Simulation summary

PBE run on InGa3P4 [Cm], +2.4% biaxial strain in the (100) plane finished: volume = 23.2 Å3/atom
PBEsol+SOC run on B1 indium nitride finished: DOS within ~0.2 eV of E_F = 0.009 states/eV per atom
PBE+D3(BJ) run on Mg4CuO5 [I4/m] (remark: doubtful: it includes the strain energy of another functional's geometry) finished: heat of formation = -2.36 eV atom⁻¹
PBEsol run on MoW [Cmmm, #65], +2% biaxial strain in the (100) plane, other dimensions held (remark: without LO-TO splitting) finished: highest-frequency Γ mode without LO–TO splitting = 224 cm-1
GLLB-SC run on GaIn2Se3, freestanding sheet, +1% uniaxial strain along a shortest lattice vector finished: electron effective mass m* = 0.20 m₀
AM05 run on PbZrSr2O6 [P4/mmm, #123] finished: calculated lowest direct bandgap = 0.823 eV
PET-OMAD-S (machine-learned potential) run on Mg4SrSi3 [P4/mmm, #123] finished: heat of formation = -0.29 eV atom⁻¹
rev-vdW-DF2 run on GaSe (gallium selenide), freestanding sheet finished: electron affinity = 4.02 eV
PET-MAD-S 1.6 (machine-learned potential) run on ReV2NbZr2 [C2/m, #12], +3% biaxial strain in the (010) plane finished: E_strain = 20.42 meV per atom, average in-plane stress (tensile positive) = 5.796 GPa
PBE+U run on Fe3MoLi2O8 [Cmc21, #36] finished: a = 5.974 Å, lattice parameter b = 10.35 Å, unit-cell edge length c = 9.696 Å
PBE+D3 run on ε-gallium telluride finished: direction-averaged hole mass m_h (harmonic mean) = 0.130 m₀ [expt.: GaTe (monoclinic, C2/m): hole mass 1.34 m_e]
LAK run on TiAlI6 [R3] finished: largest atomic spin magnetic moment = 0.933 μ_B
PBE run on Sr13Co2Al12 [C2/m] finished: calculated lowest unoccupied minus highest occupied band energy on the Brillouin-zone sampling grid (can exceed the band gap, 0 if smaller than 0.1 eV) = 0.00 eV
PBE run on NiMgO2 [R-3m, #166] (remark: doubtful: it includes the strain energy of another functional's geometry) finished: heat of formation = -1.71 eV atom⁻¹
rev-vdW-DF2 run on NbTaC2 [P-6m2, #187], +4.5% shear strain between [11-20] and [1-100] finished: DOS within ~0.2 eV of E_F = 0.809 states/eV per atom, mean magnitude of the group velocity on the Fermi surface = 3.435 10⁵ m/s
PBEsol run on orthorhombic zinc tin nitride [Pna21, #33] finished: volume = 13.4 Å3/atom